First-principles data

LAK on r2SCAN geometries gives the nearest metal to an H on metal at an O vacancy holding one H (charge +1) in a-InZnO (In:Zn = 1:1) (remark: such values missed their lab check; a learned potential made the glass; some sites aren't minima in HSE06; some sites include a lasting rearrangement of the glass) an average magnitude of C_Q(⁶⁷Zn) over 14 such Zn sites of 20.0 MHz, a smallest magnitude of C_Q = e²qQ/h for ⁶⁷Zn among 14 sites where the species is Zn of 10.6 MHz, an unsigned ⁶⁷Zn QCC (C_Q), max. over 14 Zn sites of 31.9 MHz and a ⁶⁷Zn C_Q magnitude std. dev. (1σ, 14 Zn sites) of 7.1 MHz.
HSE06 on r2SCAN geometries predicts that the metal atom (of those within 4 Å) whose 1s level changes most at an O vacancy (charge +2) in a-GaZnO (Ga:Zn = 1:5) (remark: such values missed their lab check; a learned potential made the glass; some sites include a lasting rearrangement of the glass) has an average magnitude of C_Q(⁶⁷Zn) over 25 such Zn sites of 50.0 MHz, a smallest magnitude of C_Q = e²qQ/h for ⁶⁷Zn among 25 sites where the species is Zn of 17.8 MHz, an unsigned ⁶⁷Zn QCC (C_Q), max. over 25 Zn sites of 68.4 MHz, a ⁶⁷Zn C_Q magnitude std. dev. (1σ, 25 Zn sites) of 11.3 MHz, a mean abs(C_Q) of ⁶⁷Zn over 18 sites coordinated by 3 O of 53.2 MHz and a mean abs(C_Q) of ⁶⁷Zn over 5 sites coordinated by 4 O of 31.3 MHz.
LAK on r2SCAN geometries gives the metal atom (of those within 4 Å) whose 1s level changes most at interstitial H (charge +1) in a-GaZnO (Ga:Zn = 5:1) (remark: such values missed their lab check; a learned potential made the glass; some sites include a lasting rearrangement of the glass) a mean abs(C_Q) of ⁶⁷Zn over 3 sites coordinated by 5 O of 13.6 MHz, an arithmetic mean of the unsigned ⁷¹Ga quadrupole couplings C_Q (eQV_zz/h) at 22 such gallium sites of 20.0 MHz, a lowest absolute value of e²qQ/h (C_Q) for ⁷¹Ga among 22 such sites occupied by gallium of 10.2 MHz, a largest absolute ⁷¹Ga NQCC (C_Q) across 22 sites where that atom is Ga of 33.1 MHz, a SD (1σ) of absolute ⁷¹Ga C_Q values (22 Ga sites) of 6.5 MHz and a site-averaged size of the nuclear quadrupole coupling constant C_Q of ⁷¹Ga over 16 sites with 4 O neighbors of 21.3 MHz.
LAK on r2SCAN geometries predicts that the nearest metal to an H on metal at an O vacancy holding two H (charge 0) in low-density amorphous structure of InGaZnO$_4$ at 4.75 grams per cubic centimetre (remark: such values missed their lab check; a learned potential made the glass; some sites include a lasting rearrangement of the glass) has an average magnitude of C_Q(⁶⁷Zn) over 6 such Zn sites of 20.5 MHz, a smallest magnitude of C_Q = e²qQ/h for ⁶⁷Zn among 6 sites where the species is Zn of 8.8 MHz, an unsigned ⁶⁷Zn QCC (C_Q), max. over 6 Zn sites of 29.8 MHz, a ⁶⁷Zn C_Q magnitude std. dev. (1σ, 6 Zn sites) of 7.8 MHz, an arithmetic mean of the unsigned ⁷¹Ga quadrupole couplings C_Q (eQV_zz/h) at 8 such gallium sites of 19.5 MHz and a lowest absolute value of e²qQ/h (C_Q) for ⁷¹Ga among 8 such sites occupied by gallium of 5.2 MHz.
HSE06 on r2SCAN geometries gives the nearest metal to an H on metal at an O vacancy holding two H (charge 0) in amorphous In-Zn oxide (In:Zn = 1:3) (remark: such values missed their lab check; a learned potential made the glass; some sites include a lasting rearrangement of the glass) an average magnitude of C_Q(⁶⁷Zn) over 11 such Zn sites of 18.2 MHz, a smallest magnitude of C_Q = e²qQ/h for ⁶⁷Zn among 11 sites where the species is Zn of 8.5 MHz, an unsigned ⁶⁷Zn QCC (C_Q), max. over 11 Zn sites of 30.8 MHz and a ⁶⁷Zn C_Q magnitude std. dev. (1σ, 11 Zn sites) of 5.8 MHz.
HSE06 on r2SCAN geometries predicts that a metal with a share of the trapped electrons at an O vacancy (charge 0) in a-GaZnO (Ga:Zn = 1:1) (remark: such values missed their lab check; a learned potential made the glass; some sites include a lasting rearrangement of the glass) has an average magnitude of C_Q(⁶⁷Zn) over 21 such Zn sites of 27.4 MHz, a smallest magnitude of C_Q = e²qQ/h for ⁶⁷Zn among 21 sites where the species is Zn of 15.0 MHz, an unsigned ⁶⁷Zn QCC (C_Q), max. over 21 Zn sites of 56.1 MHz, a ⁶⁷Zn C_Q magnitude std. dev. (1σ, 21 Zn sites) of 10.5 MHz, a mean abs(C_Q) of ⁶⁷Zn over 5 sites coordinated by 2 O of 42.1 MHz and a mean abs(C_Q) of ⁶⁷Zn over 16 sites coordinated by 3 O of 22.8 MHz.
r²SCAN gives the nearest metal to an H on metal at an O vacancy holding one H (charge -1; with two electrons trapped on metals) in amorphous In-Ga-Zn-O (In:Ga:Zn = 2:1:1) (remark: such values missed their lab check; a learned potential made the glass; most sites may ionize in a larger cell; some sites include a lasting rearrangement of the glass; most sites are probably less stable than at charge +1) an average magnitude of C_Q(⁶⁷Zn) over 13 such Zn sites of 21.0 MHz, a smallest magnitude of C_Q = e²qQ/h for ⁶⁷Zn among 13 sites where the species is Zn of 6.4 MHz, an unsigned ⁶⁷Zn QCC (C_Q), max. over 13 Zn sites of 33.2 MHz, a ⁶⁷Zn C_Q magnitude std. dev. (1σ, 13 Zn sites) of 8.2 MHz, a mean magnitude of the nuclear quadrupole coupling constant C_Q of ⁶⁷Zn over the 9 sites bonded to 3 O and 1 H of 20.3 MHz and a mean magnitude of the nuclear quadrupole coupling constant C_Q of ⁶⁷Zn over the 4 sites bonded to 4 O and 1 H of 22.8 MHz.